crystal & space group & case & theory & remark & result \\
\hline
TaNb4S4 & I4/m & (120) surface & DFT-r2SCAN & perhaps lowered by a distortion & γ$_{surf}$ 1.0 J m⁻² \\
tetragonal NaSn$_2$F$_5$ & #133 & - & DFT-r2SCAN & - & shear modulus G 13 GPa; elastic modulus (E) 33 GPa \\
Ga8SbAs7 & F-43m & (100) surface & DFT-r2SCAN & - & γ$_{surf}$ 0.9 J m⁻² \\
weberite-type La$_3$TaO$_7$ & - & ion: O, by: vacancy, directions: 1 & a learned potential (on structures that it relaxed and DFT didn't) & - & MLIP migration energy for vacancy-mediated O diffusion along the most favorable pathway 1.04 eV \\
Cu12Hg6Sn5SiTe24 & C2 & - & HSEsol & - & formation enthalpy -0.2 eV atom⁻¹ \\
triclinic Sr$_8$Sn$_7$AsO$_{24}$ & #1 & - & r2SCANh & - & calculated bandgap 1.6 eV \\
monoclinic Ga$_3$BN$_4$ & #9 & - & DFT-HSE06 & - & calculated minimum direct band gap 3.58 eV; theoretical density 5.50 g/cc \\
monoclinic Rb$_3$Sc$_8$S$_{12}$ & #10 & - & DFT-r2SCAN & - & formation enthalpy -2.1 eV atom⁻¹ \\
cubic LaNi$_7$Pt$_{56}$ & #225 & - & DFT-r2SCAN & - & max. atomic moment 1.25 μB; spontaneous magnetization 0.24 T; spin polarization ratio at the Fermi energy (absolute value) 22 %; energetic preference for ferromagnetism over the lowest-lying alternative ordering 14 meV per magnetic atom \\
orthorhombic FeTiTaO$_6$ & #46 & - & r2SCAN+U & - & formation enthalpy -2.8 eV atom⁻¹ \\
trigonal Cd$_3$Sn$_2$TeI$_4$Br$_4$ & #164 & - & r2SCAN+rVV10 & - & compression modulus 20 GPa \\
orthorhombic LiAg$_{24}$Sr$_7$F$_{48}$ & #35 & - & DFT-r2SCAN & - & max. atomic moment 0.46 μB; spontaneous magnetization 0.01 T; energetic preference for ferromagnetism over the lowest-lying alternative ordering -4 meV per magnetic atom \\
orthorhombic La$_2$YTaO$_5$Se$_2$ & #63 & - & DFT-r2SCAN & - & net magnetic moment μ 0.0 Bohr magnetons per atom \\
wurtzite-derived Mg2SbN3 & Cmc21 & - & derived from HSE06, and from the study of doping limits (r2SCAN, against HSE06's band edges) & - & energy difference between the n-type and p-type doping limits 2.44 eV \\
monoclinic SnIr$_2$Te$_2$S & #4 & - & DFT-HSE06 & - & calculated minimum direct band gap 1.29 eV \\
La32BTe23 & I-4 & (112) surface & r2SCAN+rVV10 & - & γ$_{surf}$ 0.9 J m⁻² \\
(1 0 2)-oriented orthorhombic Mn$_3$AlC surface & #62 & - & RPBE & - & RPBE adsorption energy of H -0.84 eV \\
rhombohedral Sb$_4$Te & #166 & - & r2SCAN+D4 & - & formation enthalpy 0.0 eV atom⁻¹ \\
LiB2PN4 & I-42m & - & DFT-r2SCAN & - & shear modulus G 219 GPa; elastic modulus (E) 521 GPa \\
(01$\bar{1}$2)-oriented rhombohedral AlF$_3$ surface & - & - & DFT-r2SCAN & - & γ$_{surf}$ 1.1 J m⁻² \\
monoclinic TlMo$_2$O$_5$ & #12 & - & DFT-r2SCAN & - & net magnetic moment μ 0.0 Bohr magnetons per atom \\
triclinic MgZn$_2$In$_4$Al$_3$SnSbN$_{12}$ & #1 & - & r2SCAN+rVV10 & - & compression modulus 160 GPa \\
orthorhombic In$_2$SiO$_5$ & #58 & - & r2SCAN+rVV10 & - & shear modulus G 47 GPa; elastic modulus (E) 124 GPa \\
hexagonal LaTa$_2$Ru$_3$ & #191 & - & DFT-r2SCAN & - & shear modulus G 69 GPa; elastic modulus (E) 184 GPa \\